Calculated properties

An O atom (bonded to 1 Ga and 2 Zn; 3.39 Å from the defect) at an O vacancy (charge +2; the missing O was bonded to 2 Ga and 1 Zn; nearest metals Zn at 2.7 Å, Ga at 2.7 Å, Ga at 3.1 Å, Zn at 3.7 Å and Ga at 3.8 Å) in amorphous GaZnO_x (Ga/Zn = 1/1) was studied in r²SCAN (remark: not checked against measurements; a learned potential made the glass; without the cell's charged background, about 0.2 eV higher per unit of positive charge; with the core hole its sign may differ), where its O 1s XPS binding energy shift (initial-state approximation) referenced to the mean of all O sites in the defect-free film equals -0.10 eV and its ΔEB(O 1s, initial state) with respect to the same site in the defect-free cell equals 0.21 eV.
An O atom (bonded to 1 Ga and 3 Zn; 2.72 Å from the defect) at an O vacancy (charge +2; the missing O was bonded to 2 In and 2 Zn; nearest metals Zn at 1.7 Å, In at 2.6 Å, Ga at 3.0 Å, Zn at 3.1 Å and Zn at 3.2 Å) in a-In–Ga–Zn–O with cation ratio In:Ga:Zn = 1:1:2 was studied in r²SCAN (remark: not checked against measurements; a learned potential made the glass; includes a lasting rearrangement of the glass; without the cell's charged background, about 0.2 eV higher per unit of positive charge; with the core hole its sign may differ), where its O 1s XPS binding energy shift (initial-state approximation) referenced to the mean of all O sites in the defect-free film equals 0.48 eV and its ΔEB(O 1s, initial state) with respect to the same site in the defect-free cell equals 0.09 eV.
Within r²SCAN, an O atom (bonded to 1 In and 2 Ga; to 2 In and 1 Ga without the defect; 2.91 Å from the defect) at interstitial H (charge -1; as a hydroxyl; nearest metals Ga at 2.2 Å, In at 2.5 Å, Zn at 2.6 Å, Ga at 2.7 Å and Ga at 2.8 Å) in InGaZnO₄ quenched into the amorphous state at 3 K ps⁻¹ (remark: not checked against measurements; a learned potential made the glass; it may ionize in a larger cell; metals trap two of the electrons, and in HSE06 such forms are almost never as stable as charge +1; includes a lasting rearrangement of the glass; without the cell's charged background, about 0.2 eV higher per unit of positive charge; with the core hole its sign may differ) is found to have an O 1s XPS binding energy shift (initial-state approximation) referenced to the mean of all O sites in the defect-free film of 0.10 eV and a ΔEB(O 1s, initial state) with respect to the same site in the defect-free cell of 0.12 eV.
Within r²SCAN, an O atom (bonded to 2 In and 2 Zn; 2.59 Å from the defect) at interstitial H (charge -1; as H on metal; nearest metals Zn at 1.6 Å, Zn at 2.0 Å, Ga at 2.5 Å, In at 3.2 Å and In at 3.2 Å) in a-In–Ga–Zn–O with cation ratio In:Ga:Zn = 4:2:3 (remark: not checked against measurements; a learned potential made the glass; usually not the lowest form at this charge; without the cell's charged background, about 0.2 eV higher per unit of positive charge; with the core hole its sign may differ) is found to have an O 1s XPS binding energy shift (initial-state approximation) referenced to the mean of all O sites in the defect-free film of -0.28 eV and a ΔEB(O 1s, initial state) with respect to the same site in the defect-free cell of -0.31 eV.